Computed values

Within ωB97X-D3(BJ), the gas-phase silylation TiCpCl3 + SiH4 → Ti(SiH3)Cl3 + CpH is found to have a Ti-Si distance (new bond in the first product) of 2.51 Å, a Ti-Si Mayer bond order (new bond in the first product) of 0.97, a Hirshfeld charge on the Ti in the first product of 0.35 e, a H-C distance (new bond in the second product) of 1.11 Å and a H-C Mayer bond order (new bond in the second product) of 0.92.
Within ωB97X-D3(BJ), the silyl-transfer reaction TiI4 + SiHCl3 → Ti(SiCl3)I3 + HI in the gas phase is found to have a Ti-Si distance (new bond in the first product) of 2.49 Å, a Ti-Si Mayer bond order (new bond in the first product) of 0.90, a Hirshfeld charge on the Ti in the first product of 0.17 e, a H-I distance (new bond in the second product) of 1.61 Å and a H-I Mayer bond order (new bond in the second product) of 0.99.
Within PBE0-D3(BJ), gaseous Ti(SiMe3)Cl3 is found to have a Ti-Si distance (centre to ligand) of 2.562 Å, a Ti-Cl distance (centre to ligand) of 2.183 Å, an intrinsic atomic orbital charge on the central Ti of 1.05 e and a Bader charge on the central Ti of 1.67 e.
gaseous Ti(SiMe3)Cl3⁻ (doublet, anion of: trichloro(trimethylsilyl)titanium) was studied in ωB97X-D3(BJ), where its Ti-Si distance equals 2.549 Å, its shortest Ti-Cl distance (center to ligand) equals 2.277 Å, its longest Ti-Cl distance (center to ligand) equals 2.306 Å, its smallest Cl-Ti-Cl angle equals 110 degrees, its largest Cl-Ti-Cl angle equals 123 degrees and its smallest Cl-Ti-Si angle equals 99 degrees.
Within ωB97X-D3(BJ), the gas-phase silylation Ti(N(CH3)2)2Cl2 + SiH4 → Ti(N(CH3)2)2(SiH3)Cl + HCl is found to have a Ti-Si distance (new bond in the first product) of 2.53 Å, a Ti-Si Mayer bond order (new bond in the first product) of 0.92, a Hirshfeld charge on the Ti in the first product of 0.38 e, a H-Cl distance (new bond in the second product) of 1.28 Å and a H-Cl Mayer bond order (new bond in the second product) of 0.99.
Within PBE0-D3(BJ), gaseous Ti(SiH3)Cl3 is found to have a Ti-Si distance (centre to ligand) of 2.555 Å, a Ti-Cl distance (centre to ligand) of 2.169 Å, an intrinsic atomic orbital charge on the central Ti of 1.08 e and a Bader charge on the central Ti of 1.76 e.
gaseous Ti(SiH3)(OMe)3⁻ (doublet, anion of: trimethoxo(silyl)titanium) was studied in ωB97X-D3(BJ), where its Ti-Si distance equals 2.635 Å, its shortest Ti-O distance (center to ligand) equals 1.877 Å, its longest Ti-O distance (center to ligand) equals 1.909 Å, its smallest O-Ti-O angle equals 108 degrees, its largest O-Ti-O angle equals 122 degrees and its smallest O-Ti-Si angle equals 102 degrees.